First-principles data

SnMoO2 (P2/c), at 600 K
functional: r2SCAN+U+rVV10
remark: metallic, and in good metals electrons carry most of the heat; the lattice part leaves out scattering by electrons, so may be too high
lattice thermal conductivity: 3.2 W/(m K)
isotopically pure lattice thermal conductivity: 3.2 W/(m K)
lattice thermal conductivity in 100 nm grains: 2.8 W/(m K)
lattice thermal diffusivity: 1.2 mm²/s
isochoric heat capacity: 2.62 MJ/(m³ K)
heat capacity weighted anharmonic linewidth percent of frequency: 4.3

MgSc2O4 (Fd-3m)
functional: DFT-r2SCAN
electronic permittivity: 3.71
ionic permittivity: 10.2
refractive index: 1.93
birefringence: 0.000
reflectance below the gap: 0.100
electronic polarisability: 9.48 Å³ per formula unit

monoclinic FeCrV4O12 (C2), at 300 K
functional: r2SCAN+U
cubic forces at classical thermal displacements percent of harmonic: 15
four phonon percent of heat carrying phonons scattering: 14
tunnelling percent of conductivity: 12

monoclinic Pb4TiO6 (Cc)
functional: DFT-r2SCAN
nearest neighbours (Ti–O): 1.80 Å
nearest neighbours (Pb–O): 2.22 Å

hexagonal Y3CuSnS7 (P6_3), at 300 K
functional: DFT-r2SCAN
lattice thermal conductivity (a): 1.1 W/(m K)
lattice thermal conductivity (b): 1.1 W/(m K)
lattice thermal conductivity (c): 1.4 W/(m K)

Y2Ti2O7 (Cmc21), electrons
functional: HSE06+SOC
highest power factor over relaxation time (300 K): 17 ×10¹⁰ W/(m K² s)
highest power factor over relaxation time (600 K): 25 ×10¹⁰ W/(m K² s)
highest power factor over relaxation time (900 K): 29 ×10¹⁰ W/(m K² s)

cubic thulium monobismuthide (Fm-3m), conduction-band electrons
functional: DFT-HSE06
Seebeck coefficient at 900 K (doping 1e+18 per cm³): -15 μV/K
Seebeck coefficient at 900 K (doping 1e+19 per cm³): -15 μV/K
Seebeck coefficient at 900 K (doping 1e+20 per cm³): -17 μV/K
Seebeck coefficient at 900 K (doping 1e+21 per cm³): -26 μV/K

orthorhombic YNi4Al (Cmmm)
functional: DFT-r2SCAN
plasma energy (a): 3.8 eV
plasma energy (b): 4.0 eV
plasma energy (c): 4.1 eV

rhombohedral lithium nitrate (R-3c), valence-band holes
functional: r2SCAN+SOC
Seebeck coefficient at 600 K (doping 1e+18 per cm³): 895 μV/K
Seebeck coefficient at 600 K (doping 1e+19 per cm³): 697 μV/K
Seebeck coefficient at 600 K (doping 1e+20 per cm³): 499 μV/K
Seebeck coefficient at 600 K (doping 1e+21 per cm³): 299 μV/K

SrZrO3 (Cmcm), electrons
functional: r2SCAN+SOC
Seebeck coefficient at 900 K (doping 1e+18 per cm³): -662 μV/K
Seebeck coefficient at 900 K (doping 1e+19 per cm³): -465 μV/K
Seebeck coefficient at 900 K (doping 1e+20 per cm³): -276 μV/K
Seebeck coefficient at 900 K (doping 1e+21 per cm³): -133 μV/K

LiInW2O8 (C2/c), at 600 K
functional: DFT-r2SCAN
frequency below which heat is carried in 100 nm grains (50%): 64 cm-1
frequency below which heat is carried in 100 nm grains (90%): 686 cm-1

cubic calcium scandium silicate (Ia-3d)
functional: DFT-r2SCAN
mean phonon frequency (Ca): 225 cm-1
mean phonon frequency (Sc): 302 cm-1
mean phonon frequency (Si): 574 cm-1
mean phonon frequency (O): 487 cm-1